First-principles data

YCo2ScO6 in P31m, trigonal; HSE06; computed band gap 1.84 eV
ScOsO4 in I4_1md, tetragonal; HSE06; computed band gap 1.68 eV
PdSnGe in C2/m, monoclinic; r2SCAN; computed band gap 0.00 eV
orthorhombic CaCl2 in Pnnm; HSE06; computed band gap 7.03 eV; vs expt.: band gap 10.5 eV (single crystal, XPS and quantum yield)